Calculated properties

Rb2Pb2PaS6 in C2/m by r2SCAN+rVV10 → absorption of a small sphere in water (400 to 700 nm) 4.3 μm²/μm³, absorption of a small sphere in water (700 to 1350 nm) 4.7 μm²/μm³
PtPdNbTa in P4mm by r²SCAN → nearest neighbours (Ta–Pt) 2.69 Å, nearest neighbours (Nb–Pd) 2.71 Å
SrCr3B4O12 in R32 by r2SCAN+U → states at the Fermi level per eV per atom of its element (Sr 4d) 0.039, states at the Fermi level per eV per atom of its element (Cr 3d) 0.96, states at the Fermi level per eV per atom of its element (B 2p) 0.015, states at the Fermi level per eV per atom of its element (O 2p) 0.22
VKO3 in P21/m by r2SCAN shifted to the HSE06 gap → refractive index at 589 nm (at 15° from a) 1.70, refractive index at 589 nm (at 36° from c) 1.85, refractive index at 589 nm (along b) 1.92; vs expt.: VKO3 (Pbcm): refractive index 1.72 (at 589 nm, least principal value)
AgLiCs2Se2 in Ibam by r2SCAN+rVV10 → quadrupole coupling size (Li) 0.055 MHz, highest NQR line (Li) 0.029 MHz, field gradient Vzz (Ag) 4.23 ×10²¹ V/m², field gradient's asymmetry (Ag) 0.34, field gradient Vzz (Se) 8.41 ×10²¹ V/m², field gradient's asymmetry (Se) 0.84
AlInCu2Se4 in I-42m by r²SCAN → electron mass (in the ab plane) 0.11 m_e, electron mass (along c) 0.12 m_e
SrTeO4 in I41/a by r²SCAN → field gradient Vzz (Sr) -0.94 ×10²¹ V/m², field gradient's asymmetry (Sr) 0.00, quadrupole coupling size (Sr) 6.96 MHz, highest NQR line (Sr) 1.16 MHz, field gradient Vzz (Te) 4.43 ×10²¹ V/m², field gradient's asymmetry (Te) 0.00
Mn2CuSe2S2 in F-43m by r²SCAN → mean Bader charge (Cu) 0.55 e, mean Bader charge (Mn) 1.26 e, mean Bader charge (Se) -0.65 e, mean Bader charge (S) -0.89 e
La2Pd4Ge3As in P4mm by r²SCAN → nearest neighbours (Ge–Ge) 2.50 Å, nearest neighbours (Pd–Ge) 2.50 Å, nearest neighbours (Ge–As) 2.52 Å, nearest neighbours (La–As) 3.30 Å, nearest neighbours (La–Ge) 3.32 Å
Ga4AuPt3Ca2 in P-4m2 by r²SCAN → permittivity at 633 nm (ε1) -12, permittivity at 633 nm (ε2) 11
Al6IrGe2 in P-62m by r²SCAN → field gradient Vzz (Ge) 3.84 ×10²¹ V/m², field gradient's asymmetry (Ge) 0.00, quadrupole coupling size (Ge) 18.2 MHz, highest NQR line (Ge) 3.03 MHz
WMoCr2 in P4/mmm by r²SCAN → calculated band gap 0.0 eV